## Cs2NaZnF6 (space group Fm-3m), (111) in-plane biaxial strain of +1%
DFT-PBEsol results
energy relative to the unstrained cell: 0.740 meV/atom
mean in-plane stress, positive in tension: 0.715 GPa

## ordered CdS0.4Se0.6 (space group I4/mmm), uniaxial [001] strain of -3.6%
PET-OMat-S (machine-learned potential) results
energy relative to the unstrained cell: 9.355 meV/atom
uniaxial stress, positive in tension: -3.839 GPa

## Sn3Zr2SSe9 (space group P3m1), uniaxial [11-20] strain of -1.5%
r2SCAN+D3(BJ) results
energy relative to the unstrained cell: 2.062 meV/atom
uniaxial stress, positive in tension: -1.708 GPa

## La5AgS8 (space group I-4), (100) in-plane biaxial strain of -0.8%
DFT (r2SCAN) results
energy relative to the unstrained cell: 1.306 meV/atom
mean in-plane stress, positive in tension: -1.081 GPa

## LiLa2NbO6 (space group P21/c), -1.2% biaxial strain in the (001) plane
SevenNet-0 (machine-learned potential) results
energy relative to the unstrained cell: 1.803 meV/atom
mean in-plane stress, positive in tension: -1.825 GPa

## SrCa4Ag5 (space group P4/mmm), +1% biaxial strain in the (001) plane
PET-OMat-S (machine-learned potential) results
energy relative to the unstrained cell: 0.725 meV/atom
mean in-plane stress, positive in tension: 0.439 GPa

## Cu3PSe4 (space group Pmn21), +1% uniaxial strain along [100]
DFT-PBEsol results
energy relative to the unstrained cell: 0.444 meV/atom
uniaxial stress, positive in tension: 0.773 GPa

## AlB2 (space group P6/mmm), uniaxial [11-20] strain of +2%
SevenNet-0 (machine-learned potential) results
energy relative to the unstrained cell: 3.279 meV/atom
uniaxial stress, positive in tension: 6.272 GPa

## InN (space group F-43m), +6.75% shear deformation between [110] and [001]
rVV10 results
energy relative to the unstrained cell: 17.48 meV/atom
shear stress: 5.094 GPa

## InGaAlSb3 (space group Cm), -3% uniaxial strain along [001]
DFT-PBEsol results
energy relative to the unstrained cell: 4.102 meV/atom
uniaxial stress, positive in tension: -1.381 GPa

## ordered Cd0.75Zn0.25S0.75Te0.25 (space group P3m1), uniaxial [11-20] strain of +1%
Stillinger-Weber (force field) results
energy relative to the unstrained cell: 0.724 meV/atom
uniaxial stress, positive in tension: 0.887 GPa

## Ca2AuCu4As3 (space group P-4m2), +2.4% biaxial strain in the (001) plane, other dimensions held
DFT-PBEsol results
remark: doubtful
energy relative to the unstrained cell: 10.72 meV/atom